DFT results

Calculations on hcp La (#194) ((101̄0) biaxial strain, ε = -0.75%) with r²SCAN (remark: doubtful) yield a mean Fermi velocity of 3.110 10⁵ m/s. With PET-OMAD-S (machine-learned potential), we obtain for C₂Hf₂NZr (#164) a shear modulus (Hill average) of 163.2 GPa, a Young's modulus (Hill average) of 397.9 GPa, an elastic constant C11 of 446.6 GPa, an elastic constant C12 of 124.3 GPa, an elastic constant C13 of 140.9 GPa and an elastic constant C33 of 419.0 GPa.